First-principles data

Q: What does DFT-r2SCAN give for BiCsF6 (R-3)?
A: The average voltage vs. Li down to 1.5 V is 3.30 V, the specific capacity for lithium down to 1.5 V is 353 mAh/g and the volume change on Li uptake down to 1.5 V is 31 %.

Q: What does r2SCAN+U give for trigonal FePO4?
A: The average voltage vs. Li down to 1.5 V is 2.70 V, the specific capacity for lithium down to 1.5 V is 533 mAh/g, the volume change on Li uptake down to 1.5 V is 7 % and the proportion of total capacity available from complete Fe reduction is 100 %.